compound, symmetry, case, theory, remark, result
AlV₂C, "P6₃/mmc, #194", "H bound to the V vacancy, H coordinated by 3 V, one Al displaced from its lattice site onto the V sublattice", r2SCAN+rVV10 on rescaled r2SCAN geometries, not checked against measurements, "binding energy of interstitial H to the vacancy (positive if they attract, without zero-point energy) 0.63 eV; binding energy of interstitial H to the vacancy (positive if they attract, with zero-point energy from r2SCAN) 0.61 eV"
TiSi2, Cmcm, "H trapped at a vacancy of Ti, H next to 2 Si and 2 Ti", r2SCAN, not checked against measurements, "binding energy of interstitial H to the vacancy (positive if they attract, without zero-point energy) 0.34 eV; binding energy of interstitial H to the vacancy (positive if they attract, with zero-point energy) 0.37 eV"
VN, P-6m2, "H trapped at a vacancy of V, H next to 1 N", RPBE on rescaled r2SCAN geometries, not checked against measurements, "binding energy of interstitial H to the vacancy (positive if they attract, without zero-point energy) 0.54 eV; binding energy of interstitial H to the vacancy (positive if they attract, with zero-point energy from r2SCAN) 0.55 eV"
VC, Fm-3m, "H trapped at a vacancy of C, H next to 6 V", r2SCAN+rVV10 on rescaled r2SCAN geometries, "not checked against measurements; run without spin, though r2SCAN would give the crystal moments", "binding energy of interstitial H to the vacancy (positive if they attract, without zero-point energy) 1.84 eV; binding energy of interstitial H to the vacancy (positive if they attract, with zero-point energy from r2SCAN) 1.98 eV"
Ti₂N, "P4₂/mnm, #136", "H bound to the Ti vacancy, H coordination: 3 Ti + 1 N", r2SCAN+rVV10 on rescaled r2SCAN geometries, not checked against measurements, "binding energy of interstitial H to the vacancy (positive if they attract, without zero-point energy) 0.38 eV; binding energy of interstitial H to the vacancy (positive if they attract, with zero-point energy from r2SCAN) 0.40 eV"
RuO₂, "P4₂/mnm, #136", "H bound to the Ru vacancy, hydrogen with 1 O in its first coordination shell", r2SCAN+rVV10 on rescaled r2SCAN geometries, "not checked against measurements; run without spin, though r2SCAN would give the crystal moments", "binding energy of interstitial H to the vacancy (positive if they attract, without zero-point energy) 1.38 eV"
W, "Im3̄m, #229", "vacancy-trapped hydrogen, hydrogen with 5 W in its first coordination shell", PBEsol on rescaled r2SCAN geometries, -, "binding energy of interstitial H to the vacancy (positive if they attract, without zero-point energy) 1.25 eV"
Ni₃Si, "Pm3̄m, #221", "H bound to the Ni vacancy, hydrogen with 5 Ni in its first coordination shell", r2SCAN+rVV10 on rescaled r2SCAN geometries, not checked against measurements, "binding energy of interstitial H to the vacancy (positive if they attract, without zero-point energy) 0.47 eV; binding energy of interstitial H to the vacancy (positive if they attract, with zero-point energy from r2SCAN) 0.48 eV"